With DFT-LDA, we obtain for ordered Ge0.2Si0.8C [I-4m2] (uniaxial [110] strain of +1.2%) (remark: doubtful) a conduction-band effective mass of 0.29 m₀.

With PET-MAD-S 1.6 (machine-learned potential), we obtain for ordered Hf0.5Zr0.5N [P4/nmm] (remark: without LO-TO splitting) a highest phonon wavenumber at q = 0 (without LO–TO splitting) of 501 cm^-1.

Calculations on the gallium aluminum nitride Ga5AlN6 [P3m1] ((10-10) biaxial strain, ε = -1.2%) with DFT (PBE) yield an atomic volume of 11 Å³ per atom.

Calculations on ordered CdSe0.75S0.25 [P-43m] with Stillinger-Weber (force field) yield an atomic volume of 27 Å³ per atom.

With DFT (PBEsol), we obtain for the lead zirconium titanium oxide Pb2ZrTiO6 [Amm2] a computed Eg of 2.2 eV.

With DFT (PBE), we obtain for Fe2Pt3Ni3 intermetallic [Pmmm] a density of states within about 0.2 eV of the Fermi energy of 0.824 states/eV per atom, a spin polarization near the Fermi level of -57.86 % and a largest on-site spin moment of 3.015 μ_B.

Calculations on ordered Cd0.2Zn0.8Se [I-4m2] ((001) biaxial strain, ε = +1.2%) with Stillinger-Weber (force field) yield an atomic volume of 24 Å³ per atom.

Calculations on Pt3CoGeSi3 [Pm] (on the lattice of Pt3PdGeSi3) with DFT (r2SCAN) yield a density of states within about 0.2 eV of the Fermi energy of 0.296 states/eV per atom.

Calculations on the zinc chromium iron oxide Zn2CrFe3O8 [R-3m] with PBE+U yield a largest on-site spin moment of 4.290 μ_B.

Calculations on CuAlAsCl [R3m] with PBEsol+U yield a computed Eg of 1.4 eV.

Calculations on a sheet of lead oxide PbO with rev-vdW-DF2 yield a computed Eg of 2.6 eV.

With DFT (PBE), we obtain for In3BN4 [Pm] an average distance from the In site to its 4 nearest neighbors of 2.172 Å.